Compound & Case & Functional & Result \\
\hline
gaseous SF3Cl & name: chlorotrifluorosulfur & ωB97M-V//ωB97X-D3(BJ) & F 2p AO contribution to the ionized MO (vertical ionization) 46 %; S 3p AO contribution to the ionized MO (vertical ionization) 22 %; S 3s AO contribution to the ionized MO (vertical ionization) 16 %; Cl 3p AO contribution to the ionized MO (vertical ionization) 13 %; √⟨r²⟩ of the orbital emptied upon vertical ionization 1.7 Å \\
gaseous ClF3 & name: chlorine trifluoride & ωB97M-V//ωB97X-D3(BJ) & F 2p AO contribution to the ionized MO (vertical ionization) 52 %; Cl 3p AO contribution to the ionized MO (vertical ionization) 48 %; √⟨r²⟩ of the orbital emptied upon vertical ionization 1.5 Å \\
gaseous ZrF4(NCMe) & name: (acetonitrile)tetrafluorozirconium & ωB97M-V//ωB97X-D3(BJ) & F 2p AO contribution to the ionized MO (vertical ionization) 55 %; N 2p AO contribution to the ionized MO (vertical ionization) 22 %; C 2p AO contribution to the ionized MO (vertical ionization) 18 %; √⟨r²⟩ of the orbital emptied upon vertical ionization 2.5 Å \\
gaseous CF3CF2CHF2 & name: 1,1,1,2,2,3,3-heptafluoropropane & ωB97M-V//ωB97X-D3(BJ) & F 2p AO contribution to the ionized MO (vertical ionization) 60 %; C 2p AO contribution to the ionized MO (vertical ionization) 28 %; H 1s AO contribution to the ionized MO (vertical ionization) 5 %; fraction of the vertically ionized orbital outside the occupied free-atom shells 4 %; √⟨r²⟩ of the orbital emptied upon vertical ionization 1.8 Å \\
gaseous NF3 & name: nitrogen trifluoride & ωB97M-V//ωB97X-D3(BJ) & F 2p AO contribution to the ionized MO (vertical ionization) 51 %; N 2p AO contribution to the ionized MO (vertical ionization) 30 %; N 2s AO contribution to the ionized MO (vertical ionization) 16 %; √⟨r²⟩ of the orbital emptied upon vertical ionization 1.2 Å \\
gaseous InF3(NCMe) & name: (acetonitrile)trifluoroindium & ωB97M-V//ωB97X-D3(BJ) & F 2p AO contribution to the ionized MO (vertical ionization) 96 %; √⟨r²⟩ of the orbital emptied upon vertical ionization 2.0 Å \\
gaseous W(CF3)F5 & name: pentafluoro(trifluoromethyl)tungsten & ωB97M-V//ωB97X-D3(BJ) & F 2p AO contribution to the ionized MO (vertical ionization) 52 %; W 5d AO contribution to the ionized MO (vertical ionization) 18 %; C 2p AO contribution to the ionized MO (vertical ionization) 16 %; C 2s AO contribution to the ionized MO (vertical ionization) 7 %; fraction of the vertically ionized orbital outside the occupied free-atom shells 5 %; √⟨r²⟩ of the orbital emptied upon vertical ionization 1.7 Å \\
gaseous SnF4(OH2) & name: aquatetrafluorotin & ωB97M-V//ωB97X-D3(BJ) & F 2p AO contribution to the ionized MO (vertical ionization) 73 %; O 2p AO contribution to the ionized MO (vertical ionization) 26 %; √⟨r²⟩ of the orbital emptied upon vertical ionization 2.1 Å \\
gaseous Si(CF3)4 & name: tetrakis(trifluoromethyl)silane & ωB97M-V//ωB97X-D3(BJ) & F 2p AO contribution to the ionized MO (vertical ionization) 50 %; Si 3p AO contribution to the ionized MO (vertical ionization) 20 %; C 2p AO contribution to the ionized MO (vertical ionization) 18 %; C 2s AO contribution to the ionized MO (vertical ionization) 8 %; fraction of the vertically ionized orbital outside the occupied free-atom shells 5 %; √⟨r²⟩ of the orbital emptied upon vertical ionization 2.2 Å \\
gaseous GeH3(CF3) & name: (trifluoromethyl)germane & ωB97M-V//ωB97X-D3(BJ) & F 2p AO contribution to the ionized MO (vertical ionization) 40 %; Ge 4p AO contribution to the ionized MO (vertical ionization) 23 %; C 2p AO contribution to the ionized MO (vertical ionization) 16 %; H 1s AO contribution to the ionized MO (vertical ionization) 9 %; C 2s AO contribution to the ionized MO (vertical ionization) 7 %; fraction of the vertically ionized orbital outside the occupied free-atom shells 5 % \\
gaseous CF3CH2CF3 & name: 1,1,1,3,3,3-hexafluoropropane & ωB97M-V//ωB97X-D3(BJ) & F 2p AO contribution to the ionized MO (vertical ionization) 62 %; C 2p AO contribution to the ionized MO (vertical ionization) 33 %; √⟨r²⟩ of the orbital emptied upon vertical ionization 1.9 Å \\
gaseous CHF2CHF2 & name: 1,1,2,2-tetrafluoroethane & ωB97M-V//ωB97X-D3(BJ) & F 2p AO contribution to the ionized MO (vertical ionization) 53 %; C 2p AO contribution to the ionized MO (vertical ionization) 27 %; H 1s AO contribution to the ionized MO (vertical ionization) 15 %; √⟨r²⟩ of the orbital emptied upon vertical ionization 1.6 Å \\
gaseous PtF6 & name: platinum hexafluoride & ωB97M-V//ωB97X-D3(BJ) & F 2p AO contribution to the ionized MO (vertical ionization) 59 %; Pt 5d AO contribution to the ionized MO (vertical ionization) 40 %; √⟨r²⟩ of the orbital emptied upon vertical ionization 1.6 Å \\
gaseous [GaF3]2 & name: gallium trifluoride dimer & ωB97M-V//ωB97X-D3(BJ) & F 2p AO contribution to the ionized MO (vertical ionization) 99 %; √⟨r²⟩ of the orbital emptied upon vertical ionization 2.8 Å \\
gaseous TiF4 & name: titanium tetrafluoride & ωB97M-V//ωB97X-D3(BJ) & F 2p AO contribution to the ionized MO (vertical ionization) 100 %; √⟨r²⟩ of the orbital emptied upon vertical ionization 1.8 Å \\
gaseous SnF4(NH3) & name: amminetetrafluorotin & ωB97M-V//ωB97X-D3(BJ) & F 2p AO contribution to the ionized MO (vertical ionization) 48 %; N 2p AO contribution to the ionized MO (vertical ionization) 45 %; √⟨r²⟩ of the orbital emptied upon vertical ionization 1.9 Å \\
gaseous Mg(CF3)Cl & name: chloro(trifluoromethyl)magnesium & ωB97M-V//ωB97X-D3(BJ) & F 2p AO contribution to the ionized MO (vertical ionization) 38 %; C 2p AO contribution to the ionized MO (vertical ionization) 25 %; C 2s AO contribution to the ionized MO (vertical ionization) 15 %; Cl 3p AO contribution to the ionized MO (vertical ionization) 11 %; Mg 3s AO contribution to the ionized MO (vertical ionization) 5 %; fraction of the vertically ionized orbital outside the occupied free-atom shells 6 % \\